Calculated properties

- cubic VFe2Co [#216]: r2SCAN meta-GGA V 3d partial density of states at the Fermi level per eV per V atom 1.10, Fe 3d partial density of states at the Fermi level per eV per Fe atom 0.24, Co 3d partial density of states at the Fermi level per eV per Co atom 0.20
- monoclinic LaAg3Sn2 [#12]: r2SCAN meta-GGA La 5d partial density of states at the Fermi level per eV per La atom 0.45, La 4f partial density of states at the Fermi level per eV per La atom 0.086, Ag 4d partial density of states at the Fermi level per eV per Ag atom 0.049, Sn 5s partial density of states at the Fermi level per eV per Sn atom 0.028, Sn 5p partial density of states at the Fermi level per eV per Sn atom 0.39
- orthorhombic Zr2Co2In [#65]: r2SCAN meta-GGA Zr 4d partial density of states at the Fermi level per eV per Zr atom 0.65, Co 3d partial density of states at the Fermi level per eV per Co atom 0.33, In 5s partial density of states at the Fermi level per eV per In atom 0.032, In 5p partial density of states at the Fermi level per eV per In atom 0.26
- cubic TiNiAuAl [#216]: r2SCAN meta-GGA Ti 3d partial density of states at the Fermi level per eV per Ti atom 1.13, Ni 3d partial density of states at the Fermi level per eV per Ni atom 0.65, Au 5d partial density of states at the Fermi level per eV per Au atom 0.15, Al 3p partial density of states at the Fermi level per eV per Al atom 0.29
- cubic Y6Mg23As [#225]: r2SCAN meta-GGA Y 4d partial density of states at the Fermi level per eV per Y atom 1.25, As 4s partial density of states at the Fermi level per eV per As atom 0.013, As 4p partial density of states at the Fermi level per eV per As atom 0.066
- tetragonal Ba2Pd4CuGe3 [#115]: r2SCAN meta-GGA Ba 5d partial density of states at the Fermi level per eV per Ba atom 0.47, Pd 4d partial density of states at the Fermi level per eV per Pd atom 0.28, Cu 3d partial density of states at the Fermi level per eV per Cu atom 0.12, Ge 4s partial density of states at the Fermi level per eV per Ge atom 0.042, Ge 4p partial density of states at the Fermi level per eV per Ge atom 0.69
- orthorhombic NbCrCo [#74]: r2SCAN meta-GGA Nb 4d partial density of states at the Fermi level per eV per Nb atom 1.04, Cr 3d partial density of states at the Fermi level per eV per Cr atom 0.87, Co 3d partial density of states at the Fermi level per eV per Co atom 0.75
- Rh4AgGa5 [P4/mmm]: r2SCAN meta-GGA Rh 4d partial density of states at the Fermi level per eV per Rh atom 0.45, Ag 4d partial density of states at the Fermi level per eV per Ag atom 0.051, Ga 4s partial density of states at the Fermi level per eV per Ga atom 0.085, Ga 4p partial density of states at the Fermi level per eV per Ga atom 0.17
- monoclinic Ca6As2PS [#14]: r²SCAN+rVV10 Ca 3d partial density of states at the Fermi level per eV per Ca atom 0.18, As 4s partial density of states at the Fermi level per eV per As atom 0.006, As 4p partial density of states at the Fermi level per eV per As atom 0.049, P 3p partial density of states at the Fermi level per eV per P atom 0.025, S 3p partial density of states at the Fermi level per eV per S atom 0.012
- monoclinic HfCo3Si2 [#12]: r2SCAN meta-GGA Hf 5d partial density of states at the Fermi level per eV per Hf atom 0.37, Co 3d partial density of states at the Fermi level per eV per Co atom 0.56, Si 3p partial density of states at the Fermi level per eV per Si atom 0.12
- Pd5Pt4Al4 [I4/m]: r2SCAN meta-GGA Pd 4d partial density of states at the Fermi level per eV per Pd atom 0.25, Pt 5d partial density of states at the Fermi level per eV per Pt atom 0.33, Al 3p partial density of states at the Fermi level per eV per Al atom 0.28
- Ca2Ag2In [P4/mbm]: r2SCAN meta-GGA Ca 3d partial density of states at the Fermi level per eV per Ca atom 0.44, Ag 4d partial density of states at the Fermi level per eV per Ag atom 0.035, In 5s partial density of states at the Fermi level per eV per In atom 0.038, In 5p partial density of states at the Fermi level per eV per In atom 0.92
- Y3Ir2Al9 [Immm]: r2SCAN meta-GGA Y 4d partial density of states at the Fermi level per eV per Y atom 0.33, Ir 5d partial density of states at the Fermi level per eV per Ir atom 0.37, Al 3p partial density of states at the Fermi level per eV per Al atom 0.14
- orthorhombic PdAu6Al [#38]: r2SCAN meta-GGA Pd 4d partial density of states at the Fermi level per eV per Pd atom 0.27, Au 5d partial density of states at the Fermi level per eV per Au atom 0.092, Al 3p partial density of states at the Fermi level per eV per Al atom 0.45
- tetragonal La2Pd4SnSb3 [#115]: r2SCAN meta-GGA La 5d partial density of states at the Fermi level per eV per La atom 0.56, La 4f partial density of states at the Fermi level per eV per La atom 0.11, Pd 4d partial density of states at the Fermi level per eV per Pd atom 0.27, Sn 5s partial density of states at the Fermi level per eV per Sn atom 0.11, Sn 5p partial density of states at the Fermi level per eV per Sn atom 0.33, Sb 5s partial density of states at the Fermi level per eV per Sb atom 0.044
- monoclinic Fe2Pt5 [#15]: r2SCAN meta-GGA Fe 3d partial density of states at the Fermi level per eV per Fe atom 0.76, Pt 5d partial density of states at the Fermi level per eV per Pt atom 0.49
- CuSeF [Pmn21]: r2SCAN meta-GGA Cu 3d partial density of states at the Fermi level per eV per Cu atom 0.33, Se 4p partial density of states at the Fermi level per eV per Se atom 0.45, F 2p partial density of states at the Fermi level per eV per F atom 0.061
- orthorhombic MgNiCu [#74]: r2SCAN meta-GGA Ni 3d partial density of states at the Fermi level per eV per Ni atom 0.72, Cu 3d partial density of states at the Fermi level per eV per Cu atom 0.15
- orthorhombic Ca2InBi5 [#65]: r²SCAN+rVV10 Ca 3d partial density of states at the Fermi level per eV per Ca atom 0.29, In 5s partial density of states at the Fermi level per eV per In atom 0.19, In 5p partial density of states at the Fermi level per eV per In atom 0.36, Bi 6s partial density of states at the Fermi level per eV per Bi atom 0.046, Bi 6p partial density of states at the Fermi level per eV per Bi atom 0.59
- orthorhombic La4CoSnBi [#63]: r2SCAN meta-GGA Bi 6p partial density of states at the Fermi level per eV per Bi atom 0.051
- monoclinic AgPtBr2F4 [#12]: r2SCAN meta-GGA Ag 4d partial density of states at the Fermi level per eV per Ag atom 0.77, Pt 5d partial density of states at the Fermi level per eV per Pt atom 0.30, Br 4p partial density of states at the Fermi level per eV per Br atom 0.80, F 2p partial density of states at the Fermi level per eV per F atom 0.059
- hexagonal V2PdC [#194]: r2SCAN meta-GGA V 3d partial density of states at the Fermi level per eV per V atom 1.09, Pd 4d partial density of states at the Fermi level per eV per Pd atom 0.46, C 2p partial density of states at the Fermi level per eV per C atom 0.058
- tetragonal Zr2CrIn [#123]: r2SCAN meta-GGA Zr 4d partial density of states at the Fermi level per eV per Zr atom 0.63, Cr 3d partial density of states at the Fermi level per eV per Cr atom 1.38, In 5s partial density of states at the Fermi level per eV per In atom 0.012, In 5p partial density of states at the Fermi level per eV per In atom 0.18
- cubic Laves phase LuCo2: r2SCAN meta-GGA Lu 5d partial density of states at the Fermi level per eV per Lu atom 0.31, Lu 4f partial density of states at the Fermi level per eV per Lu atom 0.007, Co 3d partial density of states at the Fermi level per eV per Co atom 1.36
- TiSn2V2S6 [C2/m]: r2SCAN meta-GGA Ti 3d partial density of states at the Fermi level per eV per Ti atom 0.19, Sn 5s partial density of states at the Fermi level per eV per Sn atom 0.061, Sn 5p partial density of states at the Fermi level per eV per Sn atom 0.22, V 3d partial density of states at the Fermi level per eV per V atom 0.71, S 3p partial density of states at the Fermi level per eV per S atom 0.091
- L12 ZrAl3 [Pm-3m]: r2SCAN meta-GGA Zr 4d partial density of states at the Fermi level per eV per Zr atom 0.81, Al 3p partial density of states at the Fermi level per eV per Al atom 0.19
- triclinic vanadium sesquisulfide (V2S3) [#2]: r2SCAN meta-GGA V 3d partial density of states at the Fermi level per eV per V atom 0.35, S 3p partial density of states at the Fermi level per eV per S atom 0.099
- tetragonal BiHfGe2O8 [#119]: r2SCAN meta-GGA Bi 6s partial density of states at the Fermi level per eV per Bi atom 0.62, Bi 6p partial density of states at the Fermi level per eV per Bi atom 0.015, Hf 5d partial density of states at the Fermi level per eV per Hf atom 0.015, Ge 4s partial density of states at the Fermi level per eV per Ge atom 0.006, Ge 4p partial density of states at the Fermi level per eV per Ge atom 0.011, O 2p partial density of states at the Fermi level per eV per O atom 0.19
- tetragonal Sc5Ga2Al [#140]: r2SCAN meta-GGA Sc 3d partial density of states at the Fermi level per eV per Sc atom 0.95, Ga 4s partial density of states at the Fermi level per eV per Ga atom 0.022, Ga 4p partial density of states at the Fermi level per eV per Ga atom 0.27, Al 3p partial density of states at the Fermi level per eV per Al atom 0.15
- Y4AuInO [Cmcm]: r2SCAN meta-GGA Y 4d partial density of states at the Fermi level per eV per Y atom 0.39, Au 5d partial density of states at the Fermi level per eV per Au atom 0.041, In 5s partial density of states at the Fermi level per eV per In atom 0.005, In 5p partial density of states at the Fermi level per eV per In atom 0.17, O 2p partial density of states at the Fermi level per eV per O atom 0.014
- Fe3CuAl4 [P4/mmm]: r2SCAN meta-GGA Fe 3d partial density of states at the Fermi level per eV per Fe atom 0.92, Cu 3d partial density of states at the Fermi level per eV per Cu atom 0.069, Al 3p partial density of states at the Fermi level per eV per Al atom 0.14
- Sc2Ir12P7 [P-6]: r2SCAN meta-GGA Sc 3d partial density of states at the Fermi level per eV per Sc atom 0.43, Ir 5d partial density of states at the Fermi level per eV per Ir atom 0.56, P 3p partial density of states at the Fermi level per eV per P atom 0.17